{"compound": "LiAgNb2O6", "space_group": "Cc, #9", "system": "gap: HSE06, wavelength: 1310, thickness: 500", "method": "an independent-particle absorption spectrum (r2SCAN+rVV10, shifted to HSE06's gap)", "calculated offset of the absorption edge above Eg [eV]": 0.18, "real part of the complex refractive index at 1310 nm": 2.33, "birefringence value (Δn) at λ = 1310 nm": 0.054}
{"compound": "KICl2", "space_group": "P63/mmc, #194", "system": "gap: HSE06, wavelength: 589, thickness: 500", "method": "an independent-particle absorption spectrum (PBE, shifted to HSE06's gap)", "calculated offset of the absorption edge above Eg [eV]": 1.43, "variation of the optical absorption onset with polarisation [eV]": 0.95, "linear absorption coefficient at a wavelength of 589 nm [per μm]": 0.00, "maximum theoretical power conversion efficiency (PCE) of a solar absorber layer 500 nm thick [%]": 0.5}
{"compound": "CdSnP2 chalcopyrite", "system": "gap: HSE06, wavelength: 589, thickness: 500", "method": "an independent-particle absorption spectrum (r2SCAN, shifted to HSE06's gap)", "calculated offset of the absorption edge above Eg [eV]": 0.12, "variation of the optical absorption onset with polarisation [eV]": 0.10, "linear absorption coefficient at a wavelength of 589 nm [per μm]": 7.16, "maximum theoretical power conversion efficiency (PCE) of a solar absorber layer 500 nm thick [%]": 29.3, "real part of the complex refractive index at 589 nm": 3.72, "birefringence value (Δn) at λ = 589 nm": 0.036, "measured": "refractive index = 3.1 (chalcopyrite, at 1600 nm)"}
{"compound": "CsGaO2", "space_group": "I-42d, #122", "system": "gap: HSE06, wavelength: 589, thickness: 500", "method": "an independent-particle absorption spectrum (r2SCAN, shifted to HSE06's gap)", "calculated offset of the absorption edge above Eg [eV]": 0.17, "variation of the optical absorption onset with polarisation [eV]": 0.09, "linear absorption coefficient at a wavelength of 589 nm [per μm]": 0.00, "maximum theoretical power conversion efficiency (PCE) of a solar absorber layer 500 nm thick [%]": 0.0, "real part of the complex refractive index at 589 nm": 1.81, "birefringence value (Δn) at λ = 589 nm": 0.015}